r2SCAN gives Ir$_2$MnAl [#123] an electrons per atom (filled shells, Ir 5d) of 8.2, a band centre from the Fermi level (filled shells, Ir 5d) of -3.35 eV, an electrons per atom (filled shells, Mn 3d) of 5.5, a band centre from the Fermi level (filled shells, Mn 3d) of -3.00 eV, an electrons per atom (filled shells, Al 3p) of 2.3 and a band centre from the Fermi level (filled shells, Al 3p) of -4.90 eV.
r2SCAN gives Li$_4$Dy$_3$TmS$_8$ [#166] a volume of 20 Å³ per atom.
r2SCAN gives AgAuF2 [R-3m] a nearest neighbours (Au–F) of 2.06 Å and a nearest neighbours (Ag–F) of 2.43 Å.
r²SCAN+U gives ericlaxmanite (Cu$_4$O(AsO$_4$)$_2$) a net magnetic moment of 0.0 μB per atom.
r2SCAN gives Pd5AuH4 [C2/m] a reflectance (450 nm) of 53 %, a reflectance (550 nm) of 60 %, a reflectance (633 nm) of 59 % and a reflectance (650 nm) of 60 %.
r2SCAN predicts that SrMnGe$_3$ [#194] has an interband ε2 (0.5 eV) of 19, an interband ε2 (0.75 eV) of 21, an interband ε2 (1 eV) of 25, an interband ε2 (1.25 eV) of 38, an interband ε2 (1.5 eV) of 31 and an interband ε2 (2 eV) of 26.
r2SCAN predicts that Nb3Ni5Sb5 [C2] has a nearest neighbours (Nb–Ni) of 2.43 Å and a nearest neighbours (Ni–Sb) of 2.51 Å.
HSE06 predicts that ScInSe$_2$ [#160] has a theoretical least direct gap of 1.75 eV and a theoretical band gap with spin-orbit coupling of 0.37 eV.
r²SCAN+U predicts that MgMn2O4 [P21] has a mean Bader charge (Mg) of 1.76 e, a mean Bader charge (Mn) of 1.80 e and a mean Bader charge (O) of -1.34 e.
HSE06 gives Rb$_3$LaCl$_6$ [#148] a theoretical band gap of 6.6 eV.
r2SCAN gives Mg$_4$Pd$_2$InGa [#187] a shear modulus of 34.5 GPa, a Young's modulus of 90.1 GPa, a Poisson ratio of 0.31, a density of 5.42 g/cm³, a hydrostatic bulk modulus of 75.4 GPa and a universal anisotropy index of 0.22.
r²SCAN+rVV10 gives Ca$_3$SbP [#59] an electron density of states mass of 0.52 m_e, an effective density of conduction states at 300 K of 9.3e+18 per cm³, a distance to the next conduction band of 0.76 eV, a hole mass of 0.73 m_e, a hole density of states mass of 1.2 m_e and an effective density of valence states at 300 K of 3.4e+19 per cm³.
r2SCAN gives IrAgZn$_2$ [#225] a colour CIELAB (L*) of 83, a colour CIELAB (a*) of -1, a colour CIELAB (b*) of 9 and a colour CIELAB (C*) of 9.
r2SCAN gives Y$_3$PdIn$_3$Si$_2$ [#189] an absorption of a small sphere in water (400 to 700 nm) of 11 μm²/μm³ and an absorption of a small sphere in water (700 to 1350 nm) of 4.6 μm²/μm³.
r2SCAN gives CaTi2S4 [P-1] a mean Bader charge (Ca) of 1.50 e, a mean Bader charge (Ti) of 1.73 e and a mean Bader charge (S) of -1.24 e.
r²SCAN+rVV10 gives TaMo2Te6 [C2/m] (remark: metallic, and in good metals electrons carry most of the heat) a bulk over shear modulus of 1.76, a longitudinal sound speed of 2.81 km/s, a transverse sound speed of 1.60 km/s, a mean sound speed of 1.78 km/s, a Debye temperature of 178 K and a minimum lattice thermal conductivity of 0.38 W/(m K).
r2SCAN gives MoFeSi [#62] a resistivity times mean free path along worst axis of 61.2 ×10⁻¹⁶ Ω m².
r2SCAN predicts that Sr2CaMoO6 [C2/m] has a hole mass (at 12° from [10−1]) of 2.2 m_e, a hole mass (at 23° from [101]) of 5.7 m_e and a hole mass (along b) of 5.7 m_e.
r²SCAN+rVV10 predicts that Gd$_2$SiI$_2$ [#164] has an electrons per atom (filled shells, Gd 5d) of 2.0, an electrons per atom (filled shells, Gd 4f) of 7.0, a band centre from the valence band top (filled shells, Gd 4f) of -5.18 eV, an electrons per atom (filled shells, Si 3p) of 3.3, a band centre from the valence band top (filled shells, Si 3p) of -0.99 eV and an electrons per atom (filled shells, I 5p) of 5.2.
r2SCAN gives Ca$_8$P$_5$Br [#82] an energy above hull of 0.0 meV/atom, a cohesive energy of 3.96 eV/atom and a density of 2.72 g/cm³.
r2SCAN gives Y$_2$Ir$_9$B$_6$ [#191] a plasma frequency of 4.15 eV, a rms Fermi velocity of 6.46 ×10⁵ m/s, a resistivity times mean free path of 20.8 ×10⁻¹⁶ Ω m², a lowest plasma frequency of 4.14 eV, a highest plasma frequency of 4.16 eV and a resistivity times mean free path along best axis of 20.0 ×10⁻¹⁶ Ω m².
r²SCAN+rVV10 gives TlSrInCl$_6$ [#163] a volume of 31 Å³ per atom.
r2SCAN predicts that NbNi4Cu [F-43m] has a field gradient Vzz (Nb) of 0.00 ×10²¹ V/m², a field gradient Vzz (Ni) of -3.63 ×10²¹ V/m², a field gradient's asymmetry (Ni) of 0.00, a quadrupole coupling size (Ni) of 14.2 MHz, a highest NQR line (Ni) of 7.12 MHz and a field gradient Vzz (Cu) of 0.00 ×10²¹ V/m².
r2SCAN predicts that LiSi$_2$As$_3$ [#9] has a field gradient Vzz (Li) of -0.065 ×10²¹ V/m², a field gradient's asymmetry (Li) of 0.57, a quadrupole coupling size (Li) of 0.063 MHz and a highest NQR line (Li) of 0.033 MHz.